Formula	Space group	Functional	Remark	Formation energy [eV/atom]
InGaAl4N5As	Cm	LAK	doubtful: it includes the strain energy of another functional's geometry	-0.9
tetragonal GeLa<sub>2</sub>MoO<sub>8</sub>	I-4, No. 82	PBEsol	-	-2.7